Calculated properties

[HSE12s] CaCo2BP in I4mm, (100) surface, 5.4 Å film: work function = 4.02 eV
[r²SCAN] Ga₃Al₅PAs₇ in Pm, cadmium replacing aluminum (Cd_Al) (site 2 of 5), Cd doping level: 10%: lattice constant a = 9.807 Å, lattice constant b = 4.017 Å, lattice constant c = 9.812 Å, mean distance from the doped site to its 4 nearest neighbours = 2.570 Å, change in volume per atom = 1.276 %
[HISS] NbWMo₆ in P4/mmm: density of states within about 0.4 eV of the Fermi level = 0.355 states/eV per atom
[SevenNet-l3i5 (machine-learned potential)] Fe₂Sn₃Pb in Fmm2: volume = 20.1 Å³/atom
[r2SCAN+rVV10] CuZnP₂O₇ in C2, fluorine replacing oxygen (F_O) (site 1 of 4), 1-in-28 replacement: net spin moment of the cell = 3 μB
[GGA-PBEsol] RuCu5 in Pm: density of states within about 0.4 eV of the Fermi level = 0.527 states/eV per atom, shear modulus (Hill average) = 63.94 GPa, Young's modulus (Hill average) = 172.5 GPa, Poisson's ratio (Hill average) = 0.349, longitudinal speed of sound in a polycrystal = 5.297 km/s, transverse speed of sound in a polycrystal = 2.550 km/s
[PBEsol+U] Ba₃Ti₂MnO₉ in P-3m1, neutral lithium in an interstitial position (Liᵢ), 45-atom host supercell: net spin moment of the cell = 10 μB, largest spin moment on one atom = 3.753 μB
[r²SCAN] In₄Sn₄BiSb₃ in P-43m: energy of formation = 0.18 eV/atom
[r²SCAN] CsHg2TlSe4 in I222: volume = 35.4 Å³/atom
[GGA-PBEsol] η-trimanganese dinitride(110) surface, slab thickness = 7.9 Å (remark: not the ground state): density of states within about 0.2 eV of the Fermi level = 0.802 states/eV per atom, spin polarisation near the Fermi level = -3.18 %, largest spin moment on one atom = 2.180 μB
[r²SCAN] Y4Ag2InGa in R-3m, (11-20) surface, 12.8 Å film: density of states within about 0.2 eV of the Fermi level = 0.651 states/eV per atom
[HSE06] PbSnSSe(11-20) surface in R3m, slab thickness = 10.5 Å (remark: doubtful: the cells may differ in a second way, such as a distortion that only some of them made, so their differences needn't come from the stated change): calculated band gap = 1.00 eV
[r²SCAN] scandium orthoniobate in I4₁/a: volume = 11.0 Å³/atom
[r²SCAN] MgLa₂Cu₂(101) surface in P4/mbm, slab thickness = 7.0 Å: density of states within about 0.2 eV of the Fermi level = 0.989 states/eV per atom
[LDA] CuInSn in P4/nmm (remark: doubtful: it includes the strain energy of another functional's geometry): energy of formation = -0.02 eV/atom
[r2SCAN+D3(BJ)-ATM] Pt3CdO6 in Cmmm: calculated widest gap near the Fermi level = 0.448 eV, calculated gap between filled and empty levels = 0.448 eV
[r²SCAN] PtPd₃P in C2/m: energy of formation = -0.41 eV/atom
[r²SCAN] 24R-carborundum, lithium replacing silicon (Li_Si) (site 4 of 8), Li doping level: 3.12%: net spin moment of the cell = 2.987 μB, largest spin moment on one atom = 0.432 μB
[HSE06] tetragonal YC2 in I4/mmm: density of states within about 0.4 eV of the Fermi level = 0.219 states/eV per atom
[r²SCAN] La2CoMnO6 in P21/c, (010) surface, 8.1 Å film: net moment = 0.60 μB/atom
[HSE06] MgNb2Ir3 in P4/mmm, (110) surface, 8.2 Å film: work function = 4.53 eV
[r²SCAN] V₂Pt(001) surface in I4/mmm, slab thickness = 11.8 Å: work function = 4.85 eV
[r²SCAN] Sc3PdNi2 in P4/mmm, Co substituting for Ni, 1 in 8: density of states within about 0.4 eV of the Fermi level = 0.646 states/eV per atom
[GGA-PBEsol] In2Ga4Te3S3, Sb substituting for Te (next to 1 Ga and 2 In) in a sheet, 16.7% Sb (remark: doubtful): net spin moment of the cell = 0.284 μB, largest spin moment on one atom = 0.033 μB
[r2SCAN+SOC] SrPdAuSn₂(100) surface in P4/nmm, slab thickness = 9.3 Å (remark: doubtful: it includes the strain energy of another functional's geometry): surface energy = 0.77 J/m2
[PBEsol+DMFT] Co4NiAl3 in Cmmm: largest lasting moment of a d shell in the paramagnet = 0.258 μB, largest instantaneous moment of a d shell = 1.369 μB, mass enhancement of the quasiparticles = 1.665
[r2SCAN+D3(BJ)] W₃ReSe₈ in Pmm2: lattice constant a = 3.285 Å, lattice constant b = 13.07 Å, lattice constant c = 5.723 Å
[HSE06] MgGa₃ in Pm-3m, neutral gallium interstitial (Gaᵢ), Ga-rich case, periodic cell with 32 atoms (remark: doubtful: it includes the strain energy of another functional's geometry): defect formation energy = 1.03 eV
[r²SCAN] W5Mo7 in P2/m, neutral W vacancy (site 4 of 4), 24-atom cell, Mo-rich: defect formation energy = 3.40 eV
[HSE12s] MgY₃Ir₃Zn₂(010) surface in Amm2, slab thickness = 18.3 Å: calculated band gap = 0.00 eV
[LDA] BaMgIn₃Ga in P3m1: density of states within about 0.4 eV of the Fermi level = 0.499 states/eV per atom
[r2SCAN+D3(BJ)] CuH6N2Br in C2/c, Te substituting for Br, 16.7% Te: calculated widest gap near the Fermi level = 2.105 eV, calculated gap between filled and empty levels = 0.289 eV